Calculated properties

[EAM (force field)] Ti2Ni2CuAl5 in P4/mbm, tetragonal: elastic constant C44 = 31.17 GPa, Poisson's ratio (Hill average) = 0.392, longitudinal speed of sound in a polycrystal = 4.994 km/s, transverse speed of sound in a polycrystal = 2.104 km/s, elastic Debye temperature = 281.5 K
[PBEsol] CaHgBr2 in R-3m, rhombohedral: elastic constant C44 = -0.27 GPa
[MACE-MPA-0 (machine-learned potential)] Ti2FePtSb2 in I-42d: elastic constant C44 = 43.84 GPa, Poisson's ratio (Hill average) = 0.360, longitudinal speed of sound in a polycrystal = 5.001 km/s, transverse speed of sound in a polycrystal = 2.338 km/s, elastic Debye temperature = 298.4 K
[MACE-MPA-0 (machine-learned potential)] ZrPd2Al5 in I4/mmm: elastic constant C44 = 85.32 GPa, Poisson's ratio (Hill average) = 0.267, longitudinal speed of sound in a polycrystal = 6.407 km/s, transverse speed of sound in a polycrystal = 3.611 km/s, elastic Debye temperature = 475.5 K
[PET-OMat-S (machine-learned potential)] Ca2IrZn6 in P-3m1, trigonal: elastic constant C44 = 31.27 GPa, Poisson's ratio (Hill average) = 0.341, longitudinal speed of sound in a polycrystal = 3.778 km/s, transverse speed of sound in a polycrystal = 1.857 km/s, elastic Debye temperature = 234.8 K
[PET-OMAD-S (machine-learned potential)] PdCu4 in I4/m, tetragonal: elastic constant C44 = 77.46 GPa, Poisson's ratio (Hill average) = 0.364, longitudinal speed of sound in a polycrystal = 4.736 km/s, transverse speed of sound in a polycrystal = 2.191 km/s, elastic Debye temperature = 320.7 K
[PBEsol+U] Pb2TiSnO6 in P4/mmm, tetragonal: elastic constant C44 = 86.25 GPa, Poisson's ratio (Hill average) = 0.280, longitudinal speed of sound in a polycrystal = 5.856 km/s, transverse speed of sound in a polycrystal = 3.240 km/s, elastic Debye temperature = 458.3 K
[PET-OMat-S (machine-learned potential)] Co3Pd2Ni3 in R3m, rhombohedral: elastic constant C44 = 69.19 GPa, Poisson's ratio (Hill average) = 0.304, longitudinal speed of sound in a polycrystal = 5.531 km/s, transverse speed of sound in a polycrystal = 2.933 km/s, elastic Debye temperature = 424.9 K
[EAM (force field)] Pd2Ag7 in P-31m, trigonal: elastic constant C44 = 29.77 GPa, Poisson's ratio (Hill average) = 0.357, longitudinal speed of sound in a polycrystal = 3.796 km/s, transverse speed of sound in a polycrystal = 1.791 km/s, elastic Debye temperature = 235.9 K
[MACE-MPA-0 (machine-learned potential)] Sr3GeN3 in R-3, rhombohedral: elastic constant C44 = 33.56 GPa, Poisson's ratio (Hill average) = 0.245, longitudinal speed of sound in a polycrystal = 4.778 km/s, transverse speed of sound in a polycrystal = 2.777 km/s, elastic Debye temperature = 343.5 K
[HSE06] ScIn2CrO6 in R3, rhombohedral: elastic constant C44 = 91.25 GPa, largest spin moment on one atom = 2.630 μB, Poisson's ratio (Hill average) = 0.302, longitudinal speed of sound in a polycrystal = 7.133 km/s, transverse speed of sound in a polycrystal = 3.799 km/s, elastic Debye temperature = 558.9 K
[EAM (force field)] Fe5Co4 in I4/mmm, tetragonal: elastic constant C44 = 128.0 GPa, Poisson's ratio (Hill average) = 0.333, longitudinal speed of sound in a polycrystal = 5.779 km/s, transverse speed of sound in a polycrystal = 2.890 km/s, elastic Debye temperature = 429.0 K
[PET-OMat-S (machine-learned potential)] Cr2HfVN4 in R3m, rhombohedral: elastic constant C44 = 87.24 GPa, Poisson's ratio (Hill average) = 0.294, longitudinal speed of sound in a polycrystal = 6.263 km/s, transverse speed of sound in a polycrystal = 3.383 km/s, elastic Debye temperature = 529.0 K
[SevenNet-l3i5 (machine-learned potential)] Ru4Ir5Co3 in P3m1, trigonal: elastic constant C44 = 85.68 GPa, Poisson's ratio (Hill average) = 0.348
[MACE-MPA-0 (machine-learned potential)] BaCuO2 in P3_121, trigonal: elastic constant C44 = 33.22 GPa, Poisson's ratio (Hill average) = 0.315, longitudinal speed of sound in a polycrystal = 4.513 km/s, transverse speed of sound in a polycrystal = 2.346 km/s, elastic Debye temperature = 305.5 K
[PET-MAD-S 1.6 (machine-learned potential)] LaPdAuIn in R3m: elastic constant C44 = 27.63 GPa, Poisson's ratio (Hill average) = 0.345, longitudinal speed of sound in a polycrystal = 3.301 km/s, transverse speed of sound in a polycrystal = 1.607 km/s, elastic Debye temperature = 189.1 K